DFT results

formula & space group & method & screening parameter [Å⁻¹] \\
\hline
NaAgCl$_{4}$ & P2$_{1}$/c & a fit to the RPA's screening (on r²SCAN's bands) & 1.18 \\
PbZn$_{26}$O$_{27}$ & F$\bar{4}$3m & a fit to the RPA's screening (on r²SCAN's bands) & 1.34 \\
ilmenite potassium metaantimonate & - & a fit to the RPA's screening (on r²SCAN's bands) & 1.36 \\
SnSbSe$_{2}$Cl & Pnma & a fit to the RPA's screening (on r²SCAN's bands) & 1.16 \\
Ca2SiS4 & Pnma & a fit to the RPA's screening (on r²SCAN's bands) & 1.24 \\
kyawthuite (bismuth antimonate) & - & a fit to the RPA's screening (on r²SCAN's bands) & 1.38 \\
Hg3BeTe4 & P-43m & a fit to the RPA's screening (on r²SCAN's bands) & 1.14 \\
Mg2NbN3 & C2/c & a fit to the RPA's screening (on r²SCAN's bands) & 1.35 \\
Ag2BeGeSe4 & I-4 & a fit to the RPA's screening (on r²SCAN's bands) & 1.22 \\
Sr$_{2}$SeBr$_{2}$ & P$\bar{3}$m1 & a fit to the RPA's screening (on r²SCAN's bands) & 1.19 \\
rock-salt CaTe & Fm-3m & a fit to the RPA's screening (on r²SCAN's bands) & 1.20 \\
PN5S3F2 & R3m & a fit to the RPA's screening (on r²SCAN's bands) & 1.30 \\
stannite AZTS & - & a fit to the RPA's screening (on r²SCAN's bands) & 1.25 \\
8H-SiC & P63mc & a fit to the RPA's screening (on r²SCAN's bands) & 1.42 \\
orthorhombic strontium tin oxide & Pnma & a fit to the RPA's screening (on r²SCAN's bands) & 1.43 \\
Ba3Nd4O9 & Cc & a fit to the RPA's screening (on r²SCAN's bands) & 1.35 \\
MgCdZn2Te4 & I-42m & a fit to the RPA's screening (on r²SCAN's bands) & 1.13 \\
ZnBeTe2 & P-4m2 & a fit to the RPA's screening (on r²SCAN's bands) & 1.20 \\
Zn$_{2}$TaN$_{3}$ & Cmc2$_{1}$ & a fit to the RPA's screening (on r²SCAN's bands) & 1.39 \\
Cs$_{2}$MgTe$_{2}$ & Ibam & a fit to the RPA's screening (on r²SCAN's bands) & 1.09 \\
AgHg$_{2}$GaTe$_{4}$ & I$\bar{4}$2m & a fit to the RPA's screening (on r²SCAN's bands) & 1.13 \\
MgZn$_{4}$O$_{5}$ & P3m1 & a fit to the RPA's screening (on r²SCAN's bands) & 1.36 \\
Cd(C$_{4}$H$_{4}$N$_{2}$)(SCN)$_{2}$ & P2$_{1}$/m & a fit to the RPA's screening (on r²SCAN's bands) & 1.27 \\
ScAl$_{3}$N$_{4}$ & Cm & a fit to the RPA's screening (on r²SCAN's bands) & 1.38 \\
Be$_{36}$(CPN)(CN$_{2}$)$_{35}$ & Fmm2 & a fit to the RPA's screening (on r²SCAN's bands) & 1.38 \\
Bi2Ga4S9 & P21/m & a fit to the RPA's screening (on r²SCAN's bands) & 1.26 \\
LaHfF$_{7}$ & P2$_{1}$ & a fit to the RPA's screening (on r²SCAN's bands) & 1.35 \\
ilmenite-type zinc metagermanate & R$\bar{3}$ & a fit to the RPA's screening (on r²SCAN's bands) & 1.50 \\
HgBeSe$_{2}$ & I$\bar{4}$2d & a fit to the RPA's screening (on r²SCAN's bands) & 1.23 \\
SrZn$_{4}$O$_{5}$ & P6$_{3}$mc & a fit to the RPA's screening (on r²SCAN's bands) & 1.34 \\
lanthanum zirconium oxide (La$_{2}$Zr$_{2}$O$_{7}$) & Fd$\bar{3}$m & a fit to the RPA's screening (on r²SCAN's bands) & 1.41 \\
Ag$_{2}$SiS$_{3}$ & P2$_{1}$/c & a fit to the RPA's screening (on r²SCAN's bands) & 1.27 \\